Computed values

With LDA, we obtain for an O2Ti5(001) slab (C2/c, #15) (slab thickness = 10.7 Å) a density of states N(E) averaged over approximately EF ± 0.2 eV of 0.849 states/eV per atom.